[DFT-PBE] L21 MnAu2Al, (110) slab, slab thickness = 6.8 Å: magnetic moment = 1.05 μB per atom
[DFT-PBEsol] luzonite AlGa3As4 [P-43m], Cd substituting for Ga, 1 in 12: cell parameter a = 5.707 Å, doped-site bond distance d_avg, averaged over the 4 nearest neighbours = 2.574 Å, change in cell volume per atom = 0.986 %
[PBE+D3] rutile-type silica, (110) slab, slab thickness = 8.9 Å: E_vac − E_CBM = 4.01 eV; vs experiment: SiO2 (amorphous): electron affinity 0.9 eV (298 K)
[DFT-PBE] MgCd2O3 [P3m1]: cell volume per atom = 15.3 Å^3/atom
[PET-MAD-S 1.6 (machine-learned potential)] FeB-type LaSi [Pnma]: E_f = -0.82 eV atom⁻¹; vs experiment: formation enthalpy -130 kJ/mol (298 K)
[HSEsol] Cs2LiVS4 [Fddd]: calculated band gap = 2.58 eV
[rVV10] HfTiSe4 [C2/m]: cell volume per atom = 24.2 Å^3/atom
[DFT-PBEsol] NbMoS4, As on the S site (next to 2 Mo and 1 Nb) in a sheet, doped with 4.17% arsenic (remark: doubtful: the average over energy may be far from the value at the Fermi level itself, and can even change the other way): DOS within ~0.4 eV of EF = 0.487 states/eV per atom
[DFT-PBEsol] tungsten mononitride [P63mc]: cell parameter a = 2.889 Å, unit-cell parameter c = 6.416 Å, density = 14.17 g/cm^3, mean NN distance = 1.991 Å, minimum distance between any two atoms = 1.991 Å; vs experiment: WN (phase not stated): density 15940 kg/m³
[rev-vdW-DF2] CaYAgGe [C2/m] (remark: doubtful: it includes the strain energy of another functional's geometry): E_f = -0.51 eV atom⁻¹
[rSCAN] zinc-blende magnesium selenide, (110) slab, slab thickness = 12.6 Å: valence band maximum below the vacuum level = 6.55 eV
[SevenNet-l3i5 (machine-learned potential)] HgZnSe2 [P3m1]: bulk modulus K = 47 GPa